L12 TiPt3, Ag_Ti, on 1 of 8 sublattice sites / rMS-RPBEl (remark: doubtful) / DOS within ~0.4 eV of EF: 0.437 states/eV per atom